Simulation summary

With rev-vdW-DF2, we obtain for HCN adsorbed on N/Ti-terminated TiN(100) (remark: this method missed its lab check) an adsorption energy (negative if bound) of -0.65 eV and a formation energy (against CH4(g), NH3(g) and H2(g)) of 2.56 eV.
Calculations on interstitial fluorine beneath the stepped Mo(321) surface (F coverage of 1.8 atoms/nm², most favorable site at most 2.15 Å beneath the surface) with rev-vdW-DF2 (remark: this method missed its lab check on pure metals; a host atom moved far off its site) yield an absorption energy (F taken from gaseous HF minus ½ H2, negative if exothermic) of 3.39 eV and an energy relative to F on the surface of 5.35 eV.
Calculations on gaseous MoCl4(PMe3)2⁺ (doublet, cation of: tetrachlorobis(trimethylphosphine)molybdenum) with ωB97X-D3(BJ) yield a zero-point energy of 6.503 eV.
With r²SCAN, we obtain for a single O atom inserted into amorphous Ti₄₂Si₈N₅₀ (in one cell, at the highest saddle of the easiest endless path, with nearby atoms Ti 2.01, Si 2.02, Ti 2.03 Å away) (remark: a learned potential made the glass) an imaginary vibrational frequency of O in the fixed host (lowest of three modes) of 135 cm⁻¹, a vibrational frequency of O in the fixed host (middle of three modes) of 423 cm⁻¹ and a vibrational frequency of O in the fixed host (highest of three modes) of 455 cm⁻¹.
Calculations on atomic Si adsorbed on Ni-terminated δ-Ni2Si(100) (axes b < a < c) with optB88-vdW//rev-vdW-DF2 (remark: the same calculation in rev-vdW-DF2 missed its lab check; the surface itself rearranges) yield a formation energy (against SiH4(g) and H2(g)) of -0.53 eV.
Calculations on an O atom (bonded to 3 In at 2.06 to 2.11 Å) (the lower in coupling of 2 such) in amorphous In-Ga oxide (In:Ga = 3:1) (defect-free, quenched sample 2) with r2SCAN with semicore states (remark: such values missed their lab check; a learned potential made the glass) yield a quadrupole coupling C_Q of ¹⁷O of 5.10 MHz.
Calculations on a Ga atom (bonded to 5 O; 3.10 Å from the defect) at interstitial H (charge -1; as H on metal; nearest metals Ga at 1.5 Å, Ga at 2.7 Å, In at 2.8 Å, Ga at 3.0 Å and Ga at 3.0 Å) in amorphous oxide with a metal composition of In:Ga:Zn = 1:2:1 with HSE06 on r2SCAN geometries (remark: such values missed their lab check; a learned potential made the glass; usually not the lowest form at this charge; includes a lasting rearrangement of the glass) yield a quadrupole coupling C_Q of ⁷¹Ga of -9.0 MHz.
Calculations on gaseous WCl5(OiPr) (name: pentachloro(isopropoxo)tungsten) with PBE0-D3(BJ)//ωB97X-D3(BJ) (remark: not checked against measurements; the ion is at best metastable) yield an adiabatic ionization energy of 9.45 eV.
With r2SCAN+rVV10//rev-vdW-DF2, we obtain for Pt5Al3 (space group Pbam) (remark: not checked against measurements) a harmonic free energy of formation at 200 °C of -0.942 eV/atom, a harmonic free energy of formation at 300 °C of -0.942 eV/atom and a harmonic free energy of formation at 400 °C of -0.941 eV/atom.
With r²SCAN, we obtain for polar orthorhombic HfO₂ (space group 29) with cation-site Ca at 3.12% and compensating O vacancies on 1.56% of the O sublattice ((001) layer strained biaxially by 0%, random alloy modelled by a single Hf₃₁CaO₆₃ SQS, no domain walls, long axis as 1 and polarization direction as 3, fluorite taken as the nonpolar reference) (remark: not checked against measurements) an elastic constant C11 of 373 GPa, an elastic constant C22 of 399 GPa, an elastic constant C33 of 398 GPa, an elastic constant C23 of 130 GPa, an elastic constant C13 of 111 GPa and an elastic constant C12 of 144 GPa.
Calculations on the reaction O-H* + SnCl4 → O-SnCl3* + HCl on amorphous HfO₂ with 6.7 OH/nm² (simulation cell cross-section 1.19 nm²) with ωB97M-V//r2SCAN+rVV10 (remark: not checked against measurements; one patch of a glass that a learned potential made) yield a reaction energy (from the separated reactants to the adsorbed products) of -0.63 eV, a reaction energy (from the separated reactants to the separated products) of -0.56 eV and a desorption energy of the gaseous product of 0.07 eV.
With dielectric-dependent range-separated hybrid r2SCAN, we obtain for the Ti adatom on free-standing penta-PdSe₂ monolayer (remark: an unsure charge correction; such values missed their lab check) a transition level above valence band (-1/-2) of 2.88 eV, a transition level below conduction band (-1/-2) of -0.08 eV and a transition level relative to the vacuum level (-1/-2) of -3.42 eV.
With PBEsol on rescaled r2SCAN geometries, we obtain for a single N atom inserted into amorphous Ta₃₆Si₁₄N₅₀ (in one cell, at the most stable site, with nearby atoms Si 1.74, Si 1.79, Ta 2.16, Ta 2.18 Å away, without zero-point energy) (remark: not checked against measurements; a cell of the glass isn't fully settled; a learned potential made the glass) a solution energy at the most stable site (per atom, from N2 gas) of -1.80 eV.
With RPBE, we obtain for scandium trialuminide (space group Pm-3m) (L1_2 structure, uniaxial tension along [100], all other stress components relaxed) (remark: not checked against measurements; in r2SCAN an instability sets in before the peak) an engineering tensile strain at the peak stress of 30 %.
Calculations on the reaction SiH₃(OH)(g) + e⁻ → SiH₂(OH)(g) + H⁻(g) with PBE0-D3(BJ)//ωB97X-D3(BJ) (remark: not checked against measurements) yield a thermochemical threshold energy at 0 K of 3.14 eV.
Calculations on O-deficient, N-doped monoclinic ZrO₂ (P21/c), 3.12% of anion sites holding N and 1.56% of O sites empty for charge neutrality (Zr₃₂O₆₁N₂ supercell, cell shape and volume relaxed to zero stress) with r2SCAN+rVV10 yield a mean Bader charge of Zr of 2.67 e, a mean Bader charge of N of -1.71 e and a mean Bader charge of O of -1.34 e.
With optB88-vdW//rev-vdW-DF2, we obtain for the tungsten disilicide(102) surface (space group I4/mmm) (outer planes as cut: W/Si/Si/W at depths of 0.0/0.4/0.8/1.2 Å, axes: 3.2 × 3.2 × 7.9 Å) (remark: not checked against measurements) a surface energy (at mid-range chemical potentials) of 3.05 J/m².
Calculations on a Zn atom (bonded to 4 O; 3.31 Å from the defect) at interstitial H (charge -1; as H on metal; nearest metals Zn at 1.7 Å, Zn at 1.7 Å, Zn at 1.8 Å, In at 2.9 Å and Zn at 3.3 Å) in amorphous oxide with a metal composition of In:Ga:Zn = 5:1:6 with HSE06 on r2SCAN geometries (remark: such values missed their lab check; a learned potential made the glass; usually not the lowest form at this charge; includes a lasting rearrangement of the glass) yield a quadrupole coupling C_Q of ⁶⁷Zn of 18.7 MHz.
With scalar-relativistic Hartree-Fock, we obtain for an isolated system of one neutral platinum atom and one neutral lead atom (lowest state found, E(AB) − E(A) − E(B)) (remark: not checked against measurements) an interaction energy (1 Å apart) of 392.2 eV and an interaction energy (1.1 Å apart) of 253.2 eV.
Calculations on B on P's site in zinc-blende AlP (space group F-43m) (charge -2) with r²SCAN yield a displacement of B from the lattice site of 0.00 Å.
Calculations on gaseous SiH2(nPr) (name: dihydrido(propyl)silicon) with B2GP-PLYP-D3(BJ)//ωB97X-D3(BJ) yield an adiabatic electron affinity of 1.11 eV.
With rev-vdW-DF2//r2SCAN+rVV10, we obtain for the reaction [C4H9O3P]H* + HfCp2Me2 → [C4H9O3P]Hf(C5H5)2Me* + CH4 (HfCp2Me2 = bis(cyclopentadienyl)dimethylhafnium) at a full inhibitor layer of butylphosphonic acid (bound by BuPO3H2 + OH* → PC4H10O3* + H2O; 3.4 per nm²), less one molecule per cell, on amorphous SiO₂ with 4.1 OH/nm² (simulation cell cross-section 1.45 nm²) (remark: not checked against measurements; one patch of a glass that a learned potential made; the slab has a lower form) a transition-state energy (relative to the separated reactants) of -0.05 eV, an activation barrier (from the adsorbed state) of 0.71 eV, a reaction energy (from the separated reactants to the adsorbed products) of -2.70 eV and a reaction energy (from the separated reactants to the separated products) of -2.44 eV.
With transition-state theory on rev-vdW-DF2//r2SCAN+rVV10, we obtain for the reaction CF3COOH → C2O2F3* + H* on amorphous Al₂O₃ with 7.2 OH/nm² (1.11 nm² surface unit cell, gas-phase pressure of 10 Pa) (remark: this method missed its lab check on sticking probabilities; no saddle was found; one patch of a glass that a learned potential made; the slab has a lower form) a log10 of the forward rate per site in s⁻¹, ignoring the reverse reaction (250 °C) of 4.3.
Calculations on the gas-phase reaction MgH2 → MgH + H with r2SCAN-D4//PBE0-D3(BJ) (remark: not checked against measurements) yield a bond dissociation enthalpy at 298 K of 280.9 kJ/mol.
Calculations on vacancy-compensated N-doped tetragonal ZrO₂ (P42/nmc), with N on 6.25% of anion sites and vacancies on 3.12% of O sites (Zr₃₂O₅₈N₄ supercell, cell shape and volume relaxed to zero stress) with HSE06 on r2SCAN+rVV10 geometries (remark: not checked against measurements) yield a computed band gap (counting any defect levels) of 4.86 eV.
Calculations on the gas-phase reaction HfCp2Cl2 + SiH3OSiOSiH3 → Hf(SiCl(OSiH3)2)Cp2Cl (second reactant: a molecular model of a twofold Si, which is a silylene; surface modeled: silica) with ωB97X-D3(BJ) yield a Hirshfeld charge on the Hf in the product of 0.42 e and a Hirshfeld charge on the Si at the reaction site in the product of 0.29 e.
With r2SCAN-D4/SMD//B3LYP-D4, we obtain for the aqueous cleavage of the Ge-O bond of Ge(OH)2F-OGe(OH)3 (a cluster model of GeO2) by HF (3 further explicit waters, etchant at 1 mol/L, associative path) (remark: this method missed its lab check; in ωB97M-V/SMD it lies below a neighboring minimum, so is no barrier from that side) a Gibbs energy of the second transition state relative to the separated reactants (H transfer, 25 °C) of -16.7 kJ/mol, a Gibbs energy of the fourth transition state relative to the separated reactants (H transfer, 25 °C) of -7.3 kJ/mol and a Gibbs energy of the fifth transition state relative to the separated reactants (H transfer, 25 °C) of -0.4 kJ/mol.
With RPBE on rescaled rev-vdW-DF2 geometries, we obtain for Mg in place of one Si atom in the top plane of the Si-terminated MnP-type RhSi(011) surface (lattice parameters b < a < c) (remark: the same calculation in rev-vdW-DF2 missed its lab check on pure metals) a substitution energy (Mg taken from solid Mg, Si returned to solid Si) of 0.49 eV and a segregation energy (from the like site 4.2 Å deep, negative if this site is favored) of -1.03 eV.
With r2SCAN (VASP), we obtain for Y_Ga at the ISF on the (111) plane in gallium arsenide (space group F-43m) (defect charge of 0) a Bader charge of Y (on the site nearest the fault plane) of 1.8 e, a shortest Y-As distance (on the site nearest the fault plane) of 2.720 Å, a displacement of Y off its site (on the site nearest the fault plane) of 0.10 Å, a Bader charge of Y (far from the fault) of 1.8 e, a shortest Y-As distance (far from the fault) of 2.714 Å and a displacement of Y off its site (far from the fault) of 0.02 Å.
With PBE0-D3(BJ)//ωB97X-D3(BJ), we obtain for the complex of MoH(O)₂Br with Al(CH₃)₂Br formed when MoO₂Br₂ and AlH(CH₃)₂ exchange ligands in the gas phase (2S+1 = 1) (remark: not checked against measurements) an enthalpy at 298 K relative to the separated reactants of -158.8 kJ/mol.
With r2SCAN with HSE06 band edges, we obtain for a Rh-on-Mg substitution (Rh_Mg) in rock-salt magnesium oxide (remark: less sure for a partly filled d or f shell; a charge may not be stable; an unsure finite-size correction; the carriers may be the host's own; the host's gap may be too narrow) a transition level above valence band (+3/+2) of 0.10 eV and a transition level below conduction band (+3/+2) of 6.44 eV.
With r²SCAN, we obtain for Ti substituting for Si at the metastable form of the coincidence interface of C54 TiSi2(001) with N-terminated wurtzite AlN(000-1) (0.79 nm² per antisite atom, 4:9 coincidence of surface unit cells, 0.1° in-plane rotation, strain in AlN of 2.5% and 1.9%, a-axis shortest and c-axis longest) (remark: not checked against measurements; an idealized interface, with no sites tried inside the AlN; the clean interface may be only metastable; the fracture surfaces are metastable; the conductor would break within itself first; includes a transfer of charge that parted faces wouldn't have) a free-surface segregation energy from a substitutional site in bulk TiSi2 (negative if bound) (antisite atom on the AlN fracture surface) of -5.33 eV.